{"compound": "Mg₂Co₂I", "space_group": "P6₃/mmc", "method": "DFT (r2SCAN)", "heat of formation [eV/atom]": -0.1}